{"formula": "MnLu2Se4", "sg": "Fd-3m", "case": "calculated at 300 K", "xc": "r²SCAN+rVV10", "median mean free path of heat-carrying phonons [nm]": 110, "median velocity of the phonons responsible for heat conduction [km s⁻¹]": 1.8, "τ_median of heat-conducting phonons [ps]": 52}